Computed values

InN(000-1) with adsorbed H, reaction AlCH3(g) + H* → AlH(CH3)* (insertion in a surface bond) at a surface N atom, 75% H coverage of the top-layer atoms, lateral cell area 1.30 nm²; r²SCAN+rVV10; length of the newly formed Al-N bond in the product 1.99 Å; length of the newly formed Al-H bond in the product 1.62 Å